When BaPdNiGa (R3m) is calculated with vdW-DF-cx, the density of electronic states g(E) within roughly 0.2 eV on either side of the Fermi level is 0.528 states/eV per atom and the mean magnitude of the group velocity on the Fermi surface is 4.325 10⁵ m/s.
When a substitutional Nb impurity at the Ti site in Sr3Ti2RuO9 (Cmmm) (substituted fraction x = 1/4) is calculated with r²SCAN+D3(BJ)-ATM, the density of electronic states g(E) within roughly 0.4 eV on either side of the Fermi level is 0.120 states/eV per atom, the M_tot per cell is 3 Bohr magnetons and the maximum site-projected spin moment is 1.012 Bohr magnetons.
When Nb4NiInC2 (P-6m2) is calculated with HSE06, the density of electronic states g(E) within roughly 0.2 eV on either side of the Fermi level is 0.352 states/eV per atom.
We ran DD-r²SCANH on KAgO2 (P2/m) (remark: doubtful: the step to a band edge, which was taken from another method's bands, may not hold here) and found that its calculated energy band gap is 2.7 eV.
We ran PBEsol+DMFT on Fe2PdMn2Co4 (C2/m) and found that its maximum PM-phase persistent d-shell moment is 1.457 Bohr magnetons, its largest instantaneous d-electron local moment is 2.444 Bohr magnetons and its quasiparticle mass enhancement is 2.503.
When rock-salt ZnO (Fm-3m) is calculated with vdW-DF-C09, the calculated energy band gap is 1.1 eV. When ZnO (phase not stated) is measured, the band gap is 3.2 eV (near room temperature).
We ran LAK on neutral antisite Bi on the Te sublattice (3-fold site) in a sheet of Bi2Sb2Se3Te3 (20 atoms per supercell, pure elements as reference) (remark: doubtful: it includes the strain energy of another functional's geometry) and found that its defect formation energy is 0.6 eV.
We ran SOGGA on Ba3SrSn2Te6 (P1) (remark: doubtful: it includes the strain energy of another functional's geometry) and found that its heat of formation is -1.2 eV atom⁻¹.